compound & case & theory & remark & result \\
\hline
alpha-aluminum oxide & Cl replacing O next to Si replacing Al, charge +1, spin 1/2, about C1 symmetry, nucleus: O with 1 Si at 1.73 Å and 3 Al at 1.87 to 2.18 Å, 1.73 Å from the atom with the most spin & HSE06 hybrid DFT & this charge is never the stable one & ¹⁷O A$_{iso}$ -71.6 MHz; ¹⁷O anisotropic HFCC A$_{aniso}$ (A∥ = A$_{iso}$ + 2A_aniso) -7.35 MHz; oxygen-17 quadrupole coupling constant (QCC) -3.35 MHz; η$_{EFG}$ 0.74; spin density integrated over the atom's Voronoi cell 0.048 electrons; s-orbital spin population in the atom's PAW sphere 0.007 electrons \\
bare monoclinic WO3(001) & reaction NH3 → NH2* + H* (dissociative adsorption), 1.08 nm² cell & r2SCAN+rVV10 & - & d(H-O) of the new bond, product 0.96 angstrom; d(N-W) of the new bond, product 1.99 angstrom \\
Hf(NEtMe)4 adsorbed on a free monolayer of WS2 & coverage 0.72 per nm², intact & r2SCAN+rVV10 & not checked against measurements & E$_{ad}$ (negative values indicate attraction to the surface) -0.83 eV \\
amorphous In-Ga-Zn-O (In:Ga:Zn = 5:1:6) & O atom (neighbours Zn at 1.96 Å (which has 4 O), In at 2.13 Å (5 O), In at 2.17 Å (6 O), In at 2.22 Å (5 O)), quenched, defect-free, sample ID 7, 1 eV broadening applied, energy calibrant: measured ZnO peak & LAK with a full core hole on r2SCAN geometries & such values missed their lab check; a learned potential made the glass & photon energy at which the O K-edge absorption cross section first reaches 0.25 Mb 531.72 eV; O K-edge XAS centroid (528–548 eV) 538.41 eV; O K-edge XANES peak energy (peak 1 of 3) 533.6 eV; absorption peak position E$_{peak}$ at the O K edge (peak 2 of 3) 540.5 eV; position of the 3rd of 3 oxygen K-edge X-ray absorption peaks 543.1 eV \\